Simulation summary

LDA predicts that Cs2SiCl5F [I4mm, no. 107] has an energy of mixing from Cs2SiF6 and Cs2SiCl6 in the Fm-3m structure of 10.89 meV/atom.
r²SCAN+rVV10 predicts that Cs2SiCl3F3 [Fmm2, no. 42] (remark: doubtful: it includes the strain energy of another functional's geometry) has an energy of mixing from Cs2SiF6 and Cs2SiCl6 in the Fm-3m structure of 24.52 meV/atom.
r²SCAN+rVV10 gives Cs2SiCl2F4 [I4/mmm, no. 139] (remark: doubtful: it includes the strain energy of another functional's geometry) an energy of mixing from Cs2SiF6 and Cs2SiCl6 in the Fm-3m structure of 5.599 meV/atom.